* amorphous ternary oxide containing indium and zinc in a mole ratio of 1 to 5, O atom (bonded to 3 In and 1 Zn; 3.51 Å from the defect) at an O vacancy holding one H (charge -1; as H on metal; the missing O was bonded to 1 In and 3 Zn; nearest metals Zn at 1.8 Å, Zn at 2.2 Å, In at 2.3 Å, Zn at 2.5 Å and Zn at 3.1 Å): HSE06 on r2SCAN geometries (remark: such values missed their lab check; a learned potential made the glass; it may ionize in a larger cell; metals trap two of the electrons, and in HSE06 such forms are almost never as stable as charge +1) quadrupole coupling C_Q of ¹⁷O 2.66 MHz
* amorphous InGaZnO4, O atom (bonded to 1 In, 1 Ga and 2 Zn; 3.25 Å from the defect) at an O vacancy holding two H (charge 0; as one H on metal and a hydroxyl; the missing O was bonded to 3 In; nearest metals In at 2.0 Å, In at 2.1 Å, In at 2.3 Å, Zn at 3.0 Å and Zn at 3.2 Å): r²SCAN (remark: such values missed their lab check; a learned potential made the glass; it may ionize in a larger cell; includes a lasting rearrangement of the glass) quadrupole coupling C_Q of ¹⁷O 1.57 MHz, field-gradient asymmetry η 0.42
* amorphous In-Ga-Zn oxide (In:Ga:Zn = 5:1:6), O atom (bonded to 1 In and 3 Zn at 1.97 to 2.12 Å), defect-free, quenched sample 1: HSE06 on r2SCAN geometries (remark: such values missed their lab check; a learned potential made the glass) quadrupole coupling C_Q of ¹⁷O 3.31 MHz
* amorphous In-Ga-Zn-O (In:Ga:Zn = 4:2:3), O atom (of a hydroxyl; neighbours Zn at 1.96 Å (which has 3 O), In at 2.08 Å (6 O); H at 0.970 Å; 0.97 Å from the defect) at an O vacancy holding two H (charge +2; as one H on metal and a hydroxyl; the missing O was bonded to 3 In and 1 Zn; nearest metals In at 2.0 Å, Zn at 2.1 Å, In at 2.3 Å, In at 2.7 Å and Ga at 3.1 Å): LAK on r2SCAN geometries (remark: such values missed their lab check; a learned potential made the glass) quadrupole coupling C_Q of ¹⁷O -6.85 MHz, field-gradient asymmetry η 0.54
* amorphous In-Ga-Zn oxide (In:Ga:Zn = 3:1:1), O atom (bonded to 2 In and 1 Ga; to 3 In and 1 Ga without the defect; 2.03 Å from the defect) at an O vacancy (charge +2; the missing O was bonded to 2 In and 1 Ga; nearest metals Ga at 1.9 Å, In at 2.2 Å, In at 2.2 Å, In at 3.4 Å and In at 3.8 Å): r²SCAN (remark: such values missed their lab check; a learned potential made the glass; includes a lasting rearrangement of the glass) quadrupole coupling C_Q of ¹⁷O 4.48 MHz, field-gradient asymmetry η 0.16
* non-crystalline Ga2O3, O atom (bonded to 3 Ga; 3.65 Å from the defect) at an O vacancy (charge +2; the missing O was bonded to 3 Ga; nearest metals Ga at 2.4 Å, Ga at 2.4 Å, Ga at 3.0 Å, Ga at 3.2 Å and Ga at 3.5 Å): HSE06 on r2SCAN geometries (remark: such values missed their lab check; a learned potential made the glass; includes a lasting rearrangement of the glass) quadrupole coupling C_Q of ¹⁷O 4.64 MHz
* amorphous ternary oxide containing indium and zinc in a mole ratio of 1 to 1, O atom (bonded to 3 In and 1 Zn; 2.70 Å from the defect) at an O vacancy holding two H (charge +2; as one H on metal and a hydroxyl; the missing O was bonded to 3 In and 1 Zn; nearest metals Zn at 1.9 Å, In at 2.2 Å, In at 2.2 Å, In at 2.7 Å and Zn at 3.3 Å): LAK on r2SCAN geometries (remark: such values missed their lab check; a learned potential made the glass; the structure isn't a minimum in HSE06) quadrupole coupling C_Q of ¹⁷O 1.01 MHz
* amorphous In-Ga-Zn-O (In:Ga:Zn = 1:2:1), O atom (bonded to 1 In and 2 Ga at 1.82 to 2.13 Å), defect-free, quenched sample 2: r²SCAN (remark: such values missed their lab check; a learned potential made the glass) quadrupole coupling C_Q of ¹⁷O 4.85 MHz, field-gradient asymmetry η 0.29
* non-crystalline In2O3, O atom (bonded to 4 In at 2.13 to 2.29 Å), defect-free, quenched sample 4: r2SCAN with semicore states (remark: such values missed their lab check; a learned potential made the glass) quadrupole coupling C_Q of ¹⁷O -2.15 MHz
* amorphous In-Ga-Zn oxide (In:Ga:Zn = 3:2:1), O atom (bonded to 1 In, 2 Ga and 1 Zn; 3.78 Å from the defect) at an O vacancy holding two H (charge 0; as two H on metals; the missing O was bonded to 2 In and 1 Zn; nearest metals In at 2.0 Å, Zn at 2.3 Å, In at 2.4 Å, Ga at 2.8 Å and Ga at 3.4 Å): r²SCAN (remark: such values missed their lab check; a learned potential made the glass) quadrupole coupling C_Q of ¹⁷O 3.44 MHz, field-gradient asymmetry η 0.61
* amorphous In-Ga-Zn-O (In:Ga:Zn = 10:1:1), O atom (bonded to 4 In; 2.85 Å from the defect) at an O vacancy (charge +2; the missing O was bonded to 2 In and 1 Zn; nearest metals In at 2.1 Å, Zn at 2.2 Å, In at 2.6 Å, In at 3.3 Å and In at 3.4 Å): LAK on r2SCAN geometries (remark: such values missed their lab check; a learned potential made the glass; the sign means little, as η is near 1) quadrupole coupling C_Q of ¹⁷O -1.09 MHz
* amorphous In-Ga-Zn-O (In:Ga:Zn = 2:1:2), O atom (bonded to 2 In and 2 Zn; to 2 In and 1 Zn without the defect; 3.61 Å from the defect) at interstitial H (charge -1; as H on metal; nearest metals Zn at 1.8 Å, In at 1.9 Å, Zn at 2.4 Å, In at 3.3 Å and Zn at 3.4 Å): HSE06 on r2SCAN geometries (remark: such values missed their lab check; a learned potential made the glass; usually not the lowest form at this charge; the sign means little, as η is near 1) quadrupole coupling C_Q of ¹⁷O -2.58 MHz